First-principles data

Task: estimate the DFT-r2SCAN result for ScZr₂As₃ [C2/m].
Answer: electrons per atom (filled shells, As 4p) 3.9 and band centre from the Fermi level (filled shells, As 4p) -3.33 eV

Q: What does DFT-r2SCAN give for Sc₅NbC₄ [C2/m]?
A: The volume is 14.9 Å³ per atom.

Q: What does DFT-r2SCAN give for AgIn₈ [I4/mmm]?
A: The volume is 24.9 Å³ per atom.

Q: What does DFT-r2SCAN give for YTaO₂(TeO₃)₂ [Cmce]?
A: The mean Bader basin volume (Y) is 12.0 Å³, the mean Bader basin volume (Ta) is 9.2 Å³, the mean Bader basin volume (Te) is 17.4 Å³ and the mean Bader basin volume (O) is 13.8 Å³.